Calculated properties

In5AlAs4Sb2 in P1, Cu(i) (q = 0), 24 atoms per supercell, pure elements as reference by PBEsol+D3(BJ) (remark: doubtful: it includes the strain energy of another functional's geometry) => defect formation energy 1.19 eV
NbPd14Zn in P4/mmm, neutral Pd vacancy (site 4 of 5), 32-atom cell, from the pure elements by DFT-HSE06 (remark: doubtful: it includes the strain energy of another functional's geometry) => defect formation energy 1.22 eV
Cs2Cu2SSe in Amm2, Cu(S) (q = 0), 36 atoms per supercell, pure elements as reference by DFT (LDA) (remark: doubtful: it includes the strain energy of another functional's geometry) => defect formation energy 4.94 eV
Sc2AgGa in P4/mmm, V(Ga) (q = 0), 32 atoms per supercell, pure elements as reference by DFT-HSE06 (remark: doubtful: it includes the strain energy of another functional's geometry) => defect formation energy 1.94 eV
V2Ni13 in P-1, v(V) (q = 0), Ni-rich limit, 30-atom supercell by DFT-r2SCAN (remark: doubtful) => defect formation energy 1.69 eV
Pd9AuSn2 in P4/mmm, neutral Sn-on-Pd antisite (site 1 of 4), 24-atom cell, from the pure elements by rev-vdW-DF2 (remark: doubtful: it includes the strain energy of another functional's geometry) => defect formation energy -0.85 eV
NbGeTe4, V(Te) (q = 0) (next to 2 Nb and 3 Te) in a sheet, 36 atoms per supercell, pure elements as reference by DFT-r2SCAN (remark: doubtful: it includes the strain energy of another functional's geometry) => defect formation energy 0.23 eV
KGaSb4 in Pnma, V(K) (q = 0), 48 atoms per supercell, pure elements as reference by DFT-PBEsol => defect formation energy 1.99 eV